Calculated properties

According to r2SCAN ΔSCF, an In atom (neighbours O at 1.98, 2.05, 2.06, 2.25 and 2.32 Å; nearest metal Zn at 2.91 Å) in a-InGaZnO₄ obtained at a quenching rate of 3 K ps⁻¹ (melt-quench model no. 3, without defects) (remark: not checked against measurements; a learned potential made the glass) has a ΔBE(In 3d) relative to the In mean in the defect-free film of -0.32 eV.